r2SCAN meta-GGA gives KZr2Te3 (P-6m2) (remark: the magnetic order is undecided) a site magnetic moment (max.) of 0.13 μ_B, a magnetisation μ_0M of 0.04 T, a modulus of the electron spin polarization P(E_F) of 69 % and an energy by which FM order is favored over the best competing order of 2.5 meV per magnetic atom. r2SCAN meta-GGA gives LiIr3 (P6_3/mmc) a site magnetic moment (max.) of 0.38 μ_B, a magnetisation μ_0M of 0.26 T, a modulus of the electron spin polarization P(E_F) of 31 % and an energy by which FM order is favored over the best competing order of 4 meV per magnetic atom. r2SCAN meta-GGA gives Ti2TaRe (Fm-3m) a site magnetic moment (max.) of 0.46 μ_B, a magnetisation μ_0M of 0.00 T, a modulus of the electron spin polarization P(E_F) of 0.0 % and an energy by which FM order is favored over the best competing order of -8 meV per magnetic atom. r2SCAN meta-GGA gives Ir2PtBe (P4mm) (remark: the magnetic order is undecided) a site magnetic moment (max.) of 0.39 μ_B, a magnetisation μ_0M of 0.00 T, a modulus of the electron spin polarization P(E_F) of 0.0 % and an energy by which FM order is favored over the best competing order of -1 meV per magnetic atom.